According to PBEsol+DMFT at 600 K, paramagnetic, dolerophanite (copper(II) oxysulfate) has a largest DMFT instantaneous local moment m_inst along the spin quantisation axis of 0.96 μB and a maximum single-axis long-lived local moment of the paramagnetic phase from DMFT of 0.9 μB. At the PBE level, La3Fe2Ta2O12 [P1] shows a mass per unit volume of 7.07 g cm⁻³, a formation energy with respect to competing phases of 83 meV atom⁻¹, a cohesive energy of 6.73 eV per atom and a density of states at the Fermi level of 0.22 per eV per atom.